{"formula": "FrICl2", "sg": "R-3m", "case": "(11-20) surface, 9.5 Å film", "xc": "rVV10", "electron affinity χ [eV]": 3.71}
{"formula": "zircon-type ScVO4(110) surface", "case": "d_slab = 4.8 Å", "xc": "DFT (r2SCAN)", "electron affinity χ [eV]": 4.97}
{"formula": "Sr4BiTe2Br(100) surface", "sg": "I4/mmm", "case": "d_slab = 6.6 Å", "xc": "DFT (PBEsol)", "electron affinity χ [eV]": 2.62}
{"formula": "TiSiO4(001) surface", "sg": "P-421m", "case": "d_slab = 5.7 Å", "xc": "TASK", "electron affinity χ [eV]": 4.36}
{"formula": "anti-B-sesquioxide-type Mg3N2(001) surface", "sg": "C2/m", "case": "d_slab = 10.6 Å", "xc": "HISS", "electron affinity χ [eV]": 3.39}
{"formula": "ZnGePAs(010) surface", "sg": "Cc", "case": "d_slab = 7.8 Å", "xc": "r2SCAN+D3(BJ)", "electron affinity χ [eV]": 4.58}
{"formula": "Cd4ZnSSe4(11-20) surface", "sg": "R3m", "case": "d_slab = 6.3 Å", "xc": "HISS", "electron affinity χ [eV]": 3.71}
{"formula": "InBiS2(010) surface", "sg": "C2/m", "case": "d_slab = 5.6 Å", "xc": "r2SCAN+SOC", "electron affinity χ [eV]": 4.56}
{"formula": "BaTiF6", "sg": "R-3m", "case": "(11-20) surface, 3.7 Å film", "xc": "DFT (PBEsol)", "electron affinity χ [eV]": 4.08}
{"formula": "LiAgMoO4(100) surface", "sg": "I-4", "case": "d_slab = 7.6 Å", "xc": "DFT (r2SCAN)", "electron affinity χ [eV]": 3.87}
{"formula": "CaPb2Te3(11-20) surface", "sg": "P-3m1", "case": "d_slab = 11.3 Å", "xc": "DFT (r2SCAN)", "electron affinity χ [eV]": 3.57}
{"formula": "Sr3V2O8(100) surface", "sg": "C2", "case": "d_slab = 8.7 Å", "xc": "DFT (r2SCAN)", "electron affinity χ [eV]": 2.64}
{"formula": "MgZrN2", "case": "(001)-oriented film, ~11 Å thick ({11-20} of the parent hexagonal lattice), outermost Mg replaced by Ca", "xc": "DFT (PBEsol)", "electron affinity χ [eV]": 1.65}
{"formula": "Nb3TeCl7", "case": "atomically thin sheet", "xc": "HSE12", "remark": "doubtful", "electron affinity χ [eV]": 4.24}
{"formula": "Ca2CdAsSb(100) surface", "sg": "Cmc21", "case": "d_slab = 4.4 Å", "xc": "hybrid DFT (HSE06)", "electron affinity χ [eV]": 3.09}
{"formula": "In2Ga3PSb4(11-20) surface", "sg": "R3m", "case": "d_slab = 8.7 Å", "xc": "rev-vdW-DF2", "electron affinity χ [eV]": 3.95}
{"formula": "WMoS3Se", "sg": "Pm", "case": "sheet, 2 layers", "xc": "rev-vdW-DF2", "remark": "doubtful", "electron affinity χ [eV]": 4.62}
{"formula": "Pb5SSe2Te2(010) surface", "sg": "Imm2", "case": "d_slab = 9.3 Å", "xc": "hybrid DFT (HSE06)", "electron affinity χ [eV]": 3.56}
{"formula": "RaZnPF(101) surface", "sg": "P4/nmm", "case": "d_slab = 7.6 Å", "xc": "DFT (r2SCAN)", "electron affinity χ [eV]": 2.66}
{"formula": "SrCuCo2F8", "sg": "Cmmm", "case": "(010) surface, 10.8 Å film", "xc": "HISS", "electron affinity χ [eV]": 4.44}
{"formula": "ScI3", "sg": "R-3", "case": "atomically thin sheet, 1 monolayer", "xc": "rVV10", "electron affinity χ [eV]": 4.27}
{"formula": "MgSn2O3", "sg": "Pmmn", "case": "atomically thin sheet, 1 monolayer", "xc": "PBEsol+D3(BJ)", "electron affinity χ [eV]": 2.41}
{"formula": "Cs2UO4", "sg": "I4/mmm", "case": "(100) surface, 4.4 Å film", "xc": "DFT (r2SCAN)", "electron affinity χ [eV]": 1.71}
{"formula": "PtSSe", "sg": "C2/m", "case": "atomically thin sheet, 4L", "xc": "DFT (LDA)", "electron affinity χ [eV]": 5.02}
{"formula": "CsMnVCl6", "sg": "P312", "case": "(11-20) surface, 12.6 Å film", "xc": "DFT (r2SCAN)", "electron affinity χ [eV]": 5.52}
{"formula": "MnS2O6F2", "sg": "P-3", "case": "atomically thin sheet, 1 monolayer", "xc": "LDA+U+SOC", "electron affinity χ [eV]": 2.64}
{"formula": "BeZnS2", "case": "(010)-oriented film, ~12 Å thick ({10-10} of the parent hexagonal lattice), outermost S replaced by Te", "xc": "hybrid DFT (HSE06)", "electron affinity χ [eV]": 2.57}
{"formula": "InGa3Se3S", "case": "substitutional iron impurity at the gallium site (next to 1 In, 1 S and 2 Se) in a sheet, substitution level 1/12", "xc": "optPBE-vdW", "electron affinity χ [eV]": 5.07}
{"formula": "PbSbO2I", "sg": "Cmcm", "case": "(100) surface, 8.6 Å film", "xc": "DFT (LDA)", "electron affinity χ [eV]": 4.69}
{"formula": "CdGa2HfO6(10-10) surface", "sg": "P-3m1", "case": "d_slab = 11.9 Å", "xc": "DFT (PBEsol)", "electron affinity χ [eV]": 4.44}
{"formula": "UCrO4(001) surface", "sg": "P21/c", "case": "d_slab = 10.7 Å", "xc": "DFT (PBEsol)", "electron affinity χ [eV]": 3.40}
{"formula": "Cd3ZnS3Te(010) surface", "sg": "Cm", "case": "d_slab = 8.3 Å", "xc": "HISS", "electron affinity χ [eV]": 3.60}